Q: What does PET-OMat-S (machine-learned potential) give for a (11-20) slab of C3GeSi3Sn (P3m1) (t_film = 6.8 Å)?
A: The surface energy is 0.99 J/m^2.

Q: What does PET-MAD-S 1.6 (machine-learned potential) give for a (11-20) slab of Al2InN3 (P3m1) (t_film = 4.9 Å)?
A: The surface energy is 1.90 J/m^2.

Task: estimate the DFT (PBEsol) result for a (110) slab of CuAu-type InMg (t_film = 14.0 Å) (remark: doubtful: it includes the strain energy of another functional's geometry).
Answer: surface energy 0.71 J/m^2

Task: estimate the DFT (PBE) result for a (11-20) slab of Cd2Se2Te3Zn3 (R3m) (t_film = 6.6 Å).
Answer: surface energy 0.22 J/m^2

Task: estimate the r2SCAN meta-GGA result for the (10-10) surface of MoAl5 (P6322) (4.2 Å film).
Answer: surface energy 2.00 J/m^2

Q: What does DFT (PBE) give for a (001) slab of low cristobalite (silica) (t_film = 8.8 Å) (remark: doubtful: it includes the strain energy of another functional's geometry)?
A: The surface energy is 1.95 J/m^2.
In the lab, SiO2 (amorphous) shows a mean surface energy of 0.259 J/m² (296 K, surface enthalpy, dried precipitated silica gel, heat of solution calorimetry).

Q: What does DFT (PBE) give for a (010) slab of AlAsIn2Sb2 (Imm2) (t_film = 6.6 Å) (remark: doubtful: it includes the strain energy of another functional's geometry)?
A: The surface energy is 0.45 J/m^2.

Q: What does DFT-LDA give for a (100) slab of CoNiSi4 (Pmmn) (t_film = 3.8 Å)?
A: The surface energy is 1.88 J/m^2.

Task: estimate the PET-MAD-S 1.6 (machine-learned potential) result for a (100) slab of Al5V2 (P4/mbm) (t_film = 9.0 Å).
Answer: surface energy 2.17 J/m^2

Task: estimate the MEAM (force field) result for a (110) slab of B2 cobalt aluminide (t_film = 12.0 Å).
Answer: surface energy 1.77 J/m^2

Task: estimate the r2SCAN meta-GGA result for a (11-20) slab of Pb2STe (R-3m) (t_film = 8.7 Å).
Answer: surface energy 0.26 J/m^2

Task: estimate the DFT (PBE) result for a (110) slab of GeNiPtSi (P4mm) (t_film = 9.5 Å) (remark: doubtful: it includes the strain energy of another functional's geometry).
Answer: surface energy 0.50 J/m^2